{"formula": "PbPTe3", "sg": "No. 148", "xc": "HSE06@PBE", "theoretical band gap [eV]": 1.35}
{"formula": "AlInAg2Se4(100) surface", "sg": "No. 82", "case": "t_film = 9.0 Å", "xc": "HSE06@PBE", "electron affinity [eV]": 4.88}
{"formula": "CrWO6", "sg": "No. 74", "xc": "r²SCAN", "density [g/cm³]": 4.840, "mean distance to the nearest neighbour [Å]": 1.736, "lattice constant a [Å]": 7.162, "lattice constant b [Å]": 7.174, "lattice constant c [Å]": 8.864, "mean distance from Cr to its 5 nearest neighbours [Å]": 1.765}
{"formula": "ordered Hg0.5Zn0.5Se(11-20) surface", "sg": "No. 156", "case": "t_film = 6.3 Å", "xc": "GGA-PBE", "theoretical smallest direct gap [eV]": 1.435}
{"formula": "ordered ZnS0.2Te0.8", "sg": "No. 160", "case": "zinc-site gallium (site 2 of 5), 1/20 substitution", "xc": "BLYP+D3", "remark": "doubtful: the moment doesn't fit the electron count, so bands are partly filled on this k-mesh", "net spin moment of the cell [μB]": 0.555, "largest spin moment on one atom [μB]": 0.166}
{"formula": "Al3S4", "sg": "No. 227", "case": "neutral vacancy on the aluminum sublattice (6-fold site), cell size N_atoms = 56", "xc": "r²SCAN", "density of states within about 0.4 eV of the Fermi level [states/eV per atom]": 0.155}
{"formula": "HfTe2", "sg": "P63mc", "case": "sheet, 1 layer", "xc": "DFT-LDA", "density of states within about 0.2 eV of the Fermi level [states/eV per atom]": 0.300}
{"formula": "Al2Ga2P3As(010) surface", "sg": "No. 8", "case": "t_film = 7.8 Å", "xc": "HSE06@PBE", "ionization energy [eV]": 6.02}